Calculated properties

| compound | symmetry | case | experimental value | method | remark | result |
|---|---|---|---|---|---|---|
| tetragonal SrCr<sub>2</sub>P<sub>2</sub> | I4/mmm | - | - | PBEsol+DMFT | - | largest screened d-shell local moment in the paramagnetic phase 1.184 Bohr magnetons; instantaneous d-shell moment (maximum over sites) 2.274 Bohr magnetons |
| rhombohedral Mn<sub>2</sub>Fe<sub>2</sub>Co | R-3m | - | - | MACE-MPA-0 (machine-learned potential) | - | elastic constant C<sub>44</sub> 57.30 GPa; polycrystalline Poisson's ratio ν (Hill average) 0.334; polycrystalline P-wave velocity 5.350 km/s; polycrystalline shear wave velocity 2.672 km/s; elastic-constant Debye temperature T<sub>D</sub> 399.1 K |
| orthorhombic Zr<sub>3</sub>SiN | Cmcm | - | - | r²SCAN+SOC | - | density of electronic states g(E) within roughly 0.2 eV on either side of the Fermi level 0.432 states/eV per atom |
| rhombohedral SnTe<sub>2</sub> | R-3m | - | - | r²SCAN+D3(BJ) | - | density of electronic states g(E) within roughly 0.2 eV on either side of the Fermi level 0.359 states/eV per atom |
| cubic TiMnRuAl | F-43m | - | - | r2SCAN | - | computed bandgap energy 0.0 eV |
| cubic Ba<sub>4</sub>CaNb<sub>3</sub>O<sub>12</sub> | Im-3m | point defect Zr<sub>Nb</sub>, 1 of 6 replaced | - | PET-MAD-S 1.6 (machine-learned potential) | - | substitutional energy -2.2 eV |
| Au<sub>5</sub>CuBi<sub>4</sub> | - | (110) film, film thickness ~12 Å | - | HSE06 | - | work function 4.4 eV |
| trigonal Na<sub>2</sub>ThP<sub>2</sub> | P-3m1 | - | - | HSE06 | - | computed bandgap energy 2.0 eV |
| BaPtSi3 | I4mm | Au substituting for Pt, 1 in 5 | - | PBEsol | - | substitutional energy 1.1 eV |
| LiAg2BiCl6 | R3 | neutral Bi-on-Ag antisite (site 2 of 2), 30-atom cell, from the pure elements | - | mBEEF | doubtful: it includes the strain energy of another functional's geometry | defect formation enthalpy ΔH<sub>f</sub> 1.2 eV |
| monoclinic Tl<sub>4</sub>ZrS<sub>4</sub> | C2/m | point defect P<sub>S</sub> (2-fold site), 1 of 12 replaced | - | rVV10 | - | substitutional energy 2.4 eV |
| rhombohedral Sc<sub>2</sub>Co<sub>3</sub>Pt | R-3m | neutral point defect Pt<sub>Co</sub>, 24-atom cell, μ<sub>i</sub> = μ<sub>i</sub>(pure element) | - | PBEsol | - | defect formation enthalpy ΔH<sub>f</sub> -0.8 eV |
| monoclinic Mg<sub>2</sub>Hg<sub>2</sub>SeS<sub>3</sub> | Pm | - | - | PBEsol | - | atomic volume 25 Å³ per atom |
| double perovskite LiLa<sub>2</sub>SbO<sub>6</sub>(010) surface | - | 11.5 Å slab | - | HSEsol+SOC | - | computed E<sub>g</sub>^dir 4.074 eV |
| monoclinic Zn<sub>2</sub>Ti<sub>3</sub>O<sub>8</sub> | C2/m | neutral point defect V<sub>Ti</sub> (site 1 of 2), 26 atoms/cell | - | r2SCAN | - | net spin magnetic moment per cell 4 Bohr magnetons; largest local spin magnetic moment μ<sub>spin</sub> 0.606 Bohr magnetons |
| triclinic Na<sub>2</sub>ZrGe<sub>2</sub>SO<sub>6</sub> | P-1 | middle impurity pair | - | vdW-DF2 | doubtful: it includes the strain energy of another functional's geometry | energy of the pair relative to the two isolated defects -0.509 eV |
| AlN | P42/mnm | (110) surface, 9.4 Å film | AlN (P63mc): ionisation energy = 9.5 eV (air-exposed epitaxial film, unchanged after sputter and anneal, synchrotron ARUPS) | r2SCAN | - | E<sub>vac</sub> − E<sub>VBM</sub> 5.7 eV |
| KMnCl3 | I4/mcm | O substituting for Cl (2-fold site), 1 in 24 | - | PBEsol | doubtful | computed largest energy gap near the Fermi level 0.843 eV |
| monoclinic TlHClBr(010) surface | Cm | 7.5 Å slab | - | optB88-vdW | - | CBM depth below vacuum 2.7 eV |
| orthorhombic UWB<sub>4</sub> | Cmmm | neutral point defect O<sub>i</sub>, 24 atoms/cell | - | PBEsol | - | density of electronic states g(E) within roughly 0.4 eV on either side of the Fermi level 0.802 states/eV per atom |
| VPt2Pd6 | Fmmm | (100) surface, 3.8 Å film | - | r²SCAN+SOC | - | work function 5.0 eV |
| Ag2MnCr2S6 | C2/m | (010) surface, 10.2 Å film | - | WC | - | largest local spin magnetic moment μ<sub>spin</sub> 3.266 Bohr magnetons |
| Mg4Sc5Ni | P4/mmm | Cd substituting for Mg (site 1 of 2), 12.5% Cd | - | MS-B86bl | - | density of electronic states g(E) within roughly 0.4 eV on either side of the Fermi level 0.870 states/eV per atom |
| ScInS3 | - | sheet | - | TASK | - | E<sub>vac</sub> − E<sub>VBM</sub> 6.9 eV |